Computed values

1. La8Co3Au2 (space group C2/m), 197Au Mössbauer spectrum: r²SCAN quadrupole splitting ΔEQ of Au 0.78 mm/s, EFG Vzz (Au) 7.16 ×10²¹ V/m², electric field gradient asymmetry η at the gold nucleus 0.41
2. Ba8Rh3Au2 (space group C2/m), 197Au Mössbauer spectroscopy: r²SCAN quadrupole splitting ΔEQ of Au 0.55 mm/s, EFG Vzz (Au) 5.03 ×10²¹ V/m², electric field gradient asymmetry η at the gold nucleus 0.43
3. CaPtAu2Ga4 (space group R-3m), 197Au Mössbauer spectroscopy: r²SCAN quadrupole splitting ΔEQ of Au 3.05 mm/s, EFG Vzz (Au) 28.7 ×10²¹ V/m², electric field gradient asymmetry η at the gold nucleus 0.00
4. Ba2Rh3IrO12 (space group R3m), 193Ir Mössbauer spectroscopy: r²SCAN quadrupole splitting ΔEQ of Ir -5.16 mm/s, EFG Vzz (Ir) -33.4 ×10²¹ V/m², electric field gradient asymmetry η at the iridium nucleus 0.01